In4GaP4As (Cm) (+1% biaxial strain in the (001) plane) was studied in PBEsol, where its volume equals 25.0 Å³ per atom.